Calculated properties

compound  space group  system  theory  remark  result
hydroxylated hexagonal La2O3(0001), with 10.0 OH per nm²  -  surface O atom (bonded to H and 2 La, and to Zr of the adsorbate; donating an H bond to O; 0.1 Å above the adsorbate-free surface's top heavy atom) beside the adsorbed product of the step O-H* + Zr(NEtMe)4 → O-Zr(NEtMe)3* + HNEtMe, coverage 0.83 per nm²  r2SCAN on r2SCAN+rVV10 geometries  one of several forms of this termination; the surface is metastable, as it has a lower form; the product may have lower forms  atoms-in-molecules (AIM) charge on O in the ground state -1.35 e
initially bare TiN(100), then modified (N replaced by 3 Cl: 2.8 per nm²)  -  recoil ejection of TiCl2 from the surface, kick along the outward normal to the group TiCl2 as a whole with ligands that it shared with its neighbours, which has 3 Ti-N and 5 Cl-Ti bonds to the surface and whose Ti lies 2.69 Å below the highest atom, 0.71 nm² cell at 0 K  DFT (r2SCAN)  -  mean Ti–N anchoring bond length, pre-kick 1.99 Å; mean Cl–Ti anchoring bond length, pre-kick 2.60 Å; group-internal mean Ti–Cl bond length, pre-kick 2.64 Å; net charge of the group from Bader analysis before the impulse 0.18 e; q(Ti) of the kicked atom (Bader partitioning, before recoil) 1.62 e; mean Bader charge on the bonded N neighbors before the kick -1.70 e
AsGaIn≡As• near Al2O3 on As-terminated In0.5Ga0.5As(001)  -  1.3 Å into the In0.5Ga0.5As from interface 1, the upper As-terminated (001) face of In0.5Ga0.5As against Al2O3, total charge 0, reaction: As-H → bare As + H on a nearby anion  DFT (r2SCAN)  one path at one site in one model; the products have a lower arrangement; not checked against measurements  activation energy of the reverse reaction 0.23 eV; energy difference between final and initial states, E_f − Ei 1.56 eV
solid Dy(hfac)3(C4H6N2)2 (C4H6N2 has SMILES Cn1ccnc1)  -  molecular crystal, space group C2/c, 2 formula units per primitive cell, an ordered model of a disordered crystal  r2SCAN-D4//rev-vdW-DF2  the same calculation in rev-vdW-DF2 missed its lab check on differences between like compounds; the volume may be wrong, to judge by measurements  magnitude of the static lattice energy (vibrations neglected) 162.1 kJ mol⁻¹; Δ_subH at 298 K 155.2 kJ mol⁻¹; D4 vdW part of the vibrationless sublimation energy 93.4 kJ mol⁻¹
HCO adsorbed on Mo(110) already carrying 3.6 PF3 adsorbates per square nanometre  -  1.12 nm² cell  rev-vdW-DF2  -  adsorbate net charge from Bader charge analysis -1.10 e; adsorption-induced work function change 0.14 eV; highest harmonic wavenumber of the adsorbate 2965 cm⁻¹
reaction Rh(C2H4)2(acac)* + O* → Rh(C2H4)2* + CH3C(O)2CHC(CH3)O* on Rh(111) precovered with 7.6 O per nm²  -  1.57 nm² cell, acac: acetylacetonate  harmonic transition-state theory on RPBE//rev-vdW-DF2  the layer has a lower arrangement that the search missed; the barrier may be too high, as the path starts above the reactants' lowest state; the layer rearranges into a higher form than its reference, and a lower one may exist; the search may have missed a lower arrangement of the layer; the barrier may be too low, as DFT didn't follow the whole path; DFT didn't follow the whole path; may be too fast, as any rise to the separated fragments isn't counted  log₁₀(k1/s⁻¹), forward step, per site with θ = 1 for each adsorbed reactant, T = 200 °C -18.0; log₁₀(k1/s⁻¹), forward step, per site with θ = 1 for each adsorbed reactant, T = 300 °C -12.8; log₁₀(k1/s⁻¹), forward step, per site with θ = 1 for each adsorbed reactant, T = 400 °C -9.1
TiB2  P6/mmm  Os migration by the vacancy mechanism, on Ti's site, paired with a vacancy of Ti  RPBE on r2SCAN geometries  the same calculation in r2SCAN missed its lab check; may not be converged with the cell's size  Q at fixed vacancy concentration 4.76 eV
gaseous Ge(SMe)4  -  name: tetrakis(methanethiolato)germane  binary-encounter-Bethe (BEB) theory on Hartree-Fock orbitals with an ωB97M-V threshold  not checked against measurements  electron-impact ionisation rate coefficient for Maxwellian electrons at kT = 2 eV 1.4e-15 m³/s; electron-impact ionisation rate coefficient for Maxwellian electrons at kT = 3 eV 9.3e-15 m³/s